DFT results

r²SCAN+rVV10 shifted to the HSE06 gap gives AcH2I (space group P-3m1) a long-wavelength limit of the optical refractive index n_∞ of 2.17, a clamped-ion dielectric permittivity ε(∞) of 4.72, a 589 nm refractive index of 2.26, a long-wavelength Δn of 0.007, a Δn at 589 nm of 0.008 and a constringence of 19. r²SCAN+rVV10 shifted to the HSE06 gap predicts that LiCsS (space group P4/nmm, #129) has a long-wavelength limit of the optical refractive index n_∞ of 1.99, a clamped-ion dielectric permittivity ε(∞) of 3.97, a 589 nm refractive index of 2.06, a long-wavelength Δn of 0.005, a Δn at 589 nm of 0.009 and a constringence of 20.